DFT results

Task: estimate the r²SCAN result for SnSiO4 (Fmmm) (cell parameters taken from GeSiO4).
Answer: computed smallest direct gap 3.069 eV

Q: What does GGA-PBE give for Mg4Zn3O7 (R-3m)?
A: The computed smallest direct gap is 1.818 eV.